Simulation summary

Q: What does a test of r²SCAN+U's magnetic order (no splitting calculated) give for MnTa2O6 (P42/mnm)?
A: The mean altermagnetic splitting in HSE06 is 0.000 eV.

Q: What does a study of an altermagnet's splitting in HSE06 (with r²SCAN's k-mesh correction) give for YCrO<sub>2</sub>S (No. 74) (remark: from a coarse k-mesh)?
A: The mean altermagnetic splitting in HSE06 is 0.163 eV.

Q: What does a test of r²SCAN+U's magnetic order (no splitting calculated) give for CrSnSbO<sub>6</sub> (No. 102)?
A: The mean altermagnetic splitting in HSE06 is 0.000 eV.

Task: estimate the a test of r²SCAN's magnetic order (no splitting calculated) result for V<sub>2</sub>(PO<sub>4</sub>)F (No. 141).
Answer: mean altermagnetic splitting in HSE06 0.000 eV